First-principles data

hexagonal MnNi6Ge6 in P6/mmm, No. 191 was studied in r²SCAN, where its cell volume per atom equals 13.0 Å³ per atom.
hexagonal lithium monoboride in P6_3/mmc, No. 194 was studied in r2SCAN+rVV10, where its cell volume per atom equals 10.8 Å³ per atom.
Within r²SCAN, ZnWN2 in P63mc is found to have a cell volume per atom of 10.5 Å³ per atom.
Within r²SCAN, cubic Pd3PbH in Pm-3m, No. 221 is found to have a cell volume per atom of 14.0 Å³ per atom.
Within r²SCAN, trigonal In2MoO6 in P321, No. 150 is found to have a cell volume per atom of 12.2 Å³ per atom.
Within r²SCAN, YPt3Be2 in P6/mmm is found to have a cell volume per atom of 14.9 Å³ per atom.
NbV2O6 in Pc was studied in r2SCAN+U, where its cell volume per atom equals 10.7 Å³ per atom.
rhombohedral WHg7As7P6 in R3, No. 146 was studied in r2SCAN+rVV10, where its cell volume per atom equals 23.9 Å³ per atom.